{"formula": "Nb₄AlC₃", "sg": "P6₃/mmc, hexagonal", "case": "Si-on-C substitution (site 1 of 2), 4.17% Si", "xc": "HSE06", "D(E) averaged from about 0.4 eV below to about 0.4 eV above EF [states/eV per atom]": 0.256}